Crystal	System	Functional	Remark	EB(O 1s) (adsorbate-free surface E_vac = 0, calibrated to one experimental line) [eV]	O 1s binding energy shift relative to the substrate peak [eV]
α-cristobalite SiO2(101) with 4.9 single silanols per nm²	O atom (in C9H24HfN3O3; bonded to 2 O) of the adsorbed product of the step O-Hf(NEtMe)3* + O3 → O-Hf(NEtMe)2(NMeCHMe-OOOH)* (earlier: Hf(NEtMe)4 binds at O-H and loses NEtMe as HNEtMe), coverage 0.61 per nm²	PBEsol ΔSCF on r2SCAN+rVV10 geometries	its lab check passed, but had no case like this; the product may have lower forms; less sure, as electrons probably drifted into a level that the hole pulls down	539.88	1.94